Simulation summary

When BiSb3SeTe5 (No. 8) is calculated with PBE+D3(BJ), the lattice constant a is 7.372 Å, the lattice constant b is 4.256 Å and the lattice constant c is 19.94 Å.